hydroxylated (0001) slab of wurtzite ZnO (bridging OH: 5.6 nm⁻²), surface O atom (bonded to H and Zn, and to In of the adsorbate; donating an H bond to O; 0.6 Å above the adsorbate-free surface's top heavy atom) beside the adsorbed product of the step O-H* + InMe2(dmp) → O-InMe(dmp)* + CH4 (dmp = 3-dimethylaminopropyl), surface coverage 0.92 nm⁻² by r²SCAN ΔSCF on r²SCAN+rVV10 geometries (remark: its lab check passed, but had no case like this; the slab has an unscreened polarization field; the product may have lower forms) -> final-state (screening) part of the O 1s shift (relative to the substrate's own line) 0.96 eV